{"compound": "Y4Co3Cu", "space_group": "Pmm2", "method": "G0W0@r2SCAN", "G0W0 electron lifetime at 2 eV [fs]": 3.4, "hot-electron inelastic mean free path at 2 eV calculated with G0W0 [nm]": 1.0, "hot-electron inelastic mean free path at 5 eV calculated with G0W0 [nm]": 0.3, "inelastic lifetime τ of 2 eV holes in the G0W0 approximation [fs]": 4.4, "inelastic scattering length of holes at 2 eV in the G0W0 approximation [nm]": 0.3}
{"compound": "Cu3Ag", "space_group": "P4/nmm", "method": "G0W0@r2SCAN", "G0W0 electron lifetime at 2 eV [fs]": 12.2, "hot-electron inelastic mean free path at 2 eV calculated with G0W0 [nm]": 16.4, "hot-electron inelastic mean free path at 5 eV calculated with G0W0 [nm]": 2.9, "inelastic lifetime τ of 2 eV holes in the G0W0 approximation [fs]": 22.5, "inelastic scattering length of holes at 2 eV in the G0W0 approximation [nm]": 2.5}
{"compound": "Pb4As3", "space_group": "R-3m", "method": "G0W0@r2SCAN", "G0W0 electron lifetime at 2 eV [fs]": 14.5, "hot-electron inelastic mean free path at 2 eV calculated with G0W0 [nm]": 14.3, "hot-electron inelastic mean free path at 5 eV calculated with G0W0 [nm]": 2.1, "inelastic lifetime τ of 2 eV holes in the G0W0 approximation [fs]": 4.2, "inelastic scattering length of holes at 2 eV in the G0W0 approximation [nm]": 2.66}
{"compound": "CaCu4As2", "space_group": "R-3m", "method": "G0W0@r2SCAN", "G0W0 electron lifetime at 2 eV [fs]": 12.7, "hot-electron inelastic mean free path at 2 eV calculated with G0W0 [nm]": 6.3, "hot-electron inelastic mean free path at 5 eV calculated with G0W0 [nm]": 1.8, "inelastic lifetime τ of 2 eV holes in the G0W0 approximation [fs]": 9.7, "inelastic scattering length of holes at 2 eV in the G0W0 approximation [nm]": 2.29}
{"compound": "Hf5Ge3", "space_group": "I4/mcm", "method": "G0W0@r2SCAN", "G0W0 electron lifetime at 2 eV [fs]": 6.0, "hot-electron inelastic mean free path at 2 eV calculated with G0W0 [nm]": 2.1, "hot-electron inelastic mean free path at 5 eV calculated with G0W0 [nm]": 0.5, "inelastic lifetime τ of 2 eV holes in the G0W0 approximation [fs]": 5.3, "inelastic scattering length of holes at 2 eV in the G0W0 approximation [nm]": 1.03}
{"compound": "RuPt3", "space_group": "P4/mmm", "method": "G0W0@r2SCAN", "G0W0 electron lifetime at 2 eV [fs]": 3.6, "hot-electron inelastic mean free path at 2 eV calculated with G0W0 [nm]": 4.5, "hot-electron inelastic mean free path at 5 eV calculated with G0W0 [nm]": 2.5, "inelastic lifetime τ of 2 eV holes in the G0W0 approximation [fs]": 3.6, "inelastic scattering length of holes at 2 eV in the G0W0 approximation [nm]": 1.8}
{"compound": "Ta5B6", "space_group": "Cmmm", "method": "G0W0@r2SCAN", "G0W0 electron lifetime at 2 eV [fs]": 14.5, "hot-electron inelastic mean free path at 2 eV calculated with G0W0 [nm]": 9.1, "hot-electron inelastic mean free path at 5 eV calculated with G0W0 [nm]": 1.4, "inelastic lifetime τ of 2 eV holes in the G0W0 approximation [fs]": 18.2, "inelastic scattering length of holes at 2 eV in the G0W0 approximation [nm]": 8.3}
{"compound": "ZrTi3Al4", "space_group": "P4/mmm", "system": "start: r²SCAN", "method": "G0W0@r2SCAN", "G0W0 electron lifetime at 2 eV [fs]": 3.8, "hot-electron inelastic mean free path at 2 eV calculated with G0W0 [nm]": 1.2, "inelastic lifetime τ of 2 eV holes in the G0W0 approximation [fs]": 4.1, "inelastic scattering length of holes at 2 eV in the G0W0 approximation [nm]": 1.66, "hot-electron inelastic mean free path at 5 eV calculated with G0W0 [nm]": 0.6}
{"compound": "Sc3Ge", "space_group": "Pm-3m", "method": "G0W0@r2SCAN", "G0W0 electron lifetime at 2 eV [fs]": 3.2, "hot-electron inelastic mean free path at 2 eV calculated with G0W0 [nm]": 0.9, "hot-electron inelastic mean free path at 5 eV calculated with G0W0 [nm]": 0.189, "inelastic lifetime τ of 2 eV holes in the G0W0 approximation [fs]": 4.4, "inelastic scattering length of holes at 2 eV in the G0W0 approximation [nm]": 1.2}
{"compound": "Y3Ag", "space_group": "Pnma", "method": "G0W0@r2SCAN", "G0W0 electron lifetime at 2 eV [fs]": 2.98, "hot-electron inelastic mean free path at 2 eV calculated with G0W0 [nm]": 0.5, "hot-electron inelastic mean free path at 5 eV calculated with G0W0 [nm]": 0.2, "inelastic lifetime τ of 2 eV holes in the G0W0 approximation [fs]": 1.9, "inelastic scattering length of holes at 2 eV in the G0W0 approximation [nm]": 0.5}
{"compound": "Li2BaPt", "space_group": "R3m", "method": "G0W0@r2SCAN", "G0W0 electron lifetime at 2 eV [fs]": 2.7, "hot-electron inelastic mean free path at 2 eV calculated with G0W0 [nm]": 0.99, "hot-electron inelastic mean free path at 5 eV calculated with G0W0 [nm]": 0.5, "inelastic lifetime τ of 2 eV holes in the G0W0 approximation [fs]": 16.4, "inelastic scattering length of holes at 2 eV in the G0W0 approximation [nm]": 1.2}
{"compound": "ZrTa2N", "space_group": "P4/nmm", "method": "G0W0@r2SCAN", "G0W0 electron lifetime at 2 eV [fs]": 6.6, "hot-electron inelastic mean free path at 2 eV calculated with G0W0 [nm]": 3.5, "hot-electron inelastic mean free path at 5 eV calculated with G0W0 [nm]": 0.7, "inelastic lifetime τ of 2 eV holes in the G0W0 approximation [fs]": 3.6, "inelastic scattering length of holes at 2 eV in the G0W0 approximation [nm]": 1.09}